Formula; Space group; System; Method; Peak drift velocity vp of electrons [10⁷ cm/s]; Field required for 90% of maximum electron velocity [kV/cm]; Threshold field Eth for peak electron velocity [kV/cm]; (v_peak − vd(2E_peak))/v_peak for electrons [%]; Electron drift velocity at 100 kV/cm [10⁷ cm/s]; Mean electron energy ⟨E⟩ (F = 100 kV/cm) [eV]
CdMgS2; P-4m2; bands: hse06, direction: fastest, kelvin: 300, field: 100, length: 50; ensemble Monte Carlo (on r²SCAN's valleys corrected by HSE06); 1.88; 87; 110; 32; 1.83; 0.311